First-principles data

body-centered cubic Li, I$\bar{4}$3d symmetry prior to optimization
functional: PET-OMAD-S (machine-learned potential)
energy relative to the bcc structure: 0.00 meV/atom